DFT results

a regular O atom near the interface of amorphous SiO2 on β-Ga2O3(-201) (3.1 Å into the amorphous SiO2 from interface 2, total charge +1, reaction: O-H → H on another O, sought towards the channel's middle) was studied in r2SCAN + transition-state theory with a kT/h prefactor (remark: one path at one site in one model; not checked against measurements), where its base-10 logarithm of the zero-point-corrected forward rate in s⁻¹ at 125 °C equals 10.4, its base-10 logarithm of the zero-point-corrected forward rate in s⁻¹ at 400 °C equals 11.7, its log10 of the ZPE-corrected reverse rate constant in s⁻¹ at 125 °C equals 2.1 and its log10 of the ZPE-corrected reverse rate constant in s⁻¹ at 400 °C equals 6.7.